Computed values

Calculations on trivalent Si center back-bonded to two Si atoms and one O atom near the interface of Si(001)/SiO₂/HfO₂ (0.6 Å into the Si from interface 1, the upper (001) face of Si against SiO2, total charge 0, reaction: Si-H + H2O → Si-OH + H2) with HISS (remark: one path at one site in one model; the products have a lower arrangement; not checked against measurements) yield an energy of the final state with respect to the neutral passivated site alone and a free H₂O molecule of 0.33 eV.
Calculations on Ge dangling bond with two Ge and one O back bonds near the Ge(001)/GeO₂ interface (0.9 Å into the Ge from interface 1, total charge 0, reaction: Ge-H + H2O → Ge-OH + H2) with HISS (remark: one path at one site in one model; an end point may not be fully relaxed; the products have a lower arrangement; not checked against measurements) yield an energy of the final state with respect to the neutral passivated site alone and a free H₂O molecule of 0.88 eV.